Calculated properties

According to DFT-r2SCAN, RbNaAl2Si2 (P4mm) has a volume of 25 Å³/atom.

According to WC, VInO2 (R-3m) has a DOS near EF (about ±0.2 eV) of 0.867 states/eV per atom, a Fermi-surface average of vF of 1.845 10⁵ m/s, a spin polarization near the Fermi level of 85.01 % and a maximum atom-resolved spin moment of 1.325 Bohr magnetons.

According to r2SCAN+D3(BJ), Ga2Al2Te5Se (Cm) has a mean separation ⟨d⟩ between selenium and its 3 closest neighbors of 2.524 Å and a mean separation ⟨d⟩ between tellurium and its 3 closest neighbors of 2.718 Å.

According to vdW-DF2, MgHgSn2As3P (P1) (+2.25% biaxial strain in the (001) plane) (remark: without LO-TO splitting) has a highest-frequency Γ mode without LO–TO splitting of 295 cm-1.

At the DFT-PBEsol level, In3AlAsSb3 (Amm2) (remark: without LO-TO splitting) shows a highest-frequency Γ mode without LO–TO splitting of 311 cm-1.

At the DFT-PBEsol level, NbMoSi4C6 (Pmm2) shows a ΔHf of 0.0 eV/atom.

According to rVV10, Zr2SnPtSe8 (P3m1) has a calculated bandgap of 0.0 eV.

According to DFT-HSE06, Sr2MgPbS4 (P2/m) has a calculated minimum direct energy gap of 3.023 eV.

According to DFT-r2SCAN, CsInW2O8 (P-3m1) has a lattice parameter a of 5.901 Å, a c-axis length of 8.116 Å, a calculated density of 5.044 g/cm³ and an average distance from each atom to its closest neighbor of 1.922 Å.

At the DFT-HSE06 level, V3Au5 (Amm2) shows a magnetization M of 1.1 μ_B/atom.

According to PET-OMat-S (machine-learned potential), HfTiCu (I4mm) (-1.5% uniaxial strain along [100]) has a lowest zone-center optical phonon frequency (negative if imaginary) of 133.8 cm-1.

At the DFT-HSE06 level, Cr8Al3B (P422) (on the lattice of W8Al3B) shows a lowest zone-center optical phonon frequency (negative if imaginary) of -58.37 cm-1.

At the DFT-PBEsol level, Ba2GaAl (R3m) (remark: doubtful) shows a basal-plane Drude plasma energy ħω_p of 1.612 eV.

At the PET-MAD-S 1.6 (machine-learned potential) level, TiMoN2 (Pnnm) shows a ΔHf of -1.2 eV/atom.

According to DFT-PBEsol, Ca2Ta2O7 (Fd-3m) (-4.5% uniaxial strain along [111]) (remark: without LO-TO splitting) has a highest-frequency Γ mode without LO–TO splitting of 959 cm-1.

At the rev-vdW-DF2 level, Ga2SeS (R3m) (+1% uniaxial strain along [1-100], other dimensions held) shows a calculated minimum direct energy gap of 0.971 eV.